## Ru4CuPtAl6 in C2/m
DFT-LDA results
remark: doubtful: it includes the strain energy of another functional's geometry
mixing energy relative to Ru2PtAl3 and Ru2CuAl3 in the Cmmm structure: -17.00 meV atom⁻¹